First-principles data

| Crystal | Case | Method | Negative of the adsorption enthalpy [kJ/mol] | Migration barrier through the crystal [RT] |
|---|---|---|---|---|
| SiO₂ with the GME topology at 250 K and 2.5 bar | pure CF₄ | Our DFT code (PBE-D4) | 25.1 | 2.24 |
| AlPO₄ (ATS topology) at T = 310 K and p = 0.7 bar | xenon as the only adsorbate | VASP (rev-vdW-DF2) | 23.1 | 1.81 |